Simulation summary

| crystal | space group | method | energy above hull [meV/atom] | cohesive energy [eV/atom] | density [g/cm³] | formation energy with spin-orbit coupling [eV/atom] |
|---|---|---|---|---|---|---|
| hexagonal K₂HfH₆ | P6̄2m | r2SCAN | 0.0 | 2.89 | 3.88 | -0.433 |